DFT results

Q: What does HSE give for Bi2Pt2Rb3CsSb2 (space group Cm) (m/n superlattice, m = 2, n = 2)?
A: The mean interatomic distance between bismuth and its 3 nearest neighbouring atoms is 2.817 Å and the mean interatomic distance between antimony and its 3 nearest neighbouring atoms is 2.704 Å.

Task: estimate the HSE result for BiAl2Rb2AsH2 (space group Pm) (m/n superlattice, m = 3, n = 3).
Answer: mean interatomic distance between bismuth and its 3 nearest neighbouring atoms 2.756 Å and mean interatomic distance between arsenic and its 3 nearest neighbouring atoms 2.502 Å